Computed values

DFT (LDA) run on Si3C2Ge [P-4m2, #115] finished: density of states within about 0.4 eV of the Fermi level = 0.164 states/eV per atom
r2SCAN+SOC run on Ag-Zn-Al compound Ag2Zn5Al [I4/mmm, #139] finished: density of states within about 0.4 eV of the Fermi level = 0.276 states/eV per atom
DFT (r2SCAN) run on U-W compound U2W [I4/mmm, #139], neutral U on the W site (U_W), 27-atom supercell finished: density of states within about 0.4 eV of the Fermi level = 1.946 states/eV per atom
optB88-vdW run on TiHf2CN2 [P-3m1, #164], neutral vacant Hf site (Va_Hf), 24-atom supercell finished: density of states within about 0.4 eV of the Fermi level = 0.283 states/eV per atom